[HSE06] baddeleyite-type HfO2, sulfur on the oxygen site adjacent to fluorine at an interstitial site (S_O–F_i), charge 0, spin 1/2, on the O site with 3 Hf at a mean 2.08 Å, about C1 symmetry, nucleus: Hf with 6 O at 2.12 to 2.31 Å, 1 F at 2.24 Å and 1 S at 2.45 Å, 2.45 Å from the atom with the most spin (remark: this charge is never the stable one; the isotropic part lacks core polarization): A_iso(¹⁷⁷Hf) = 16.3 MHz, ¹⁷⁷Hf dipolar HFC A_dip (A∥ = A_iso + 2A_dip) = 2.33 MHz